* Au<sub>16</sub>Zr<sub>36</sub>C<sub>18</sub>PS in Pm: r2SCAN bulk modulus 156 GPa